According to r2SCAN+rVV10, the added Zr atom (originally bonded to 6 F) carrying 1 H (the surface has 1 F fewer) on β-ZrF4(100) with one ZrF4 adunit (1.54 nm^2 surface supercell) has a Bader charge of the Zr atom of 2.74 e, a Zr atom outward displacement of -0.06 Å, a smallest bond length linking the zirconium atom to the surface of 2.09 Å and a number of surface atoms still bonded to the Zr atom of 3.